First-principles data

Q: What does r²SCAN+rVV10 give for a freestanding 6-cation-layer (-201) slab cleaved from bulk C2/m β-Ga2O3 (indexed on a 12.2 × 3.0 × 5.8 Å cell, 2×1 cell, with 2 × (O replaced by 2 F) on each face per 45 Å² cell) (remark: not checked against measurements)?
A: The diagonal component of the surface stress tensor along the 6.08 Å cell edge (tension positive) is 3.80 N/m, the surface stress τ transverse to the 6.08 Å unit-cell edge (τ > 0 tensile) is 0.79 N/m and the abs. shear surface stress (along the 6.08 Å cell axis) is 0.01 N/m.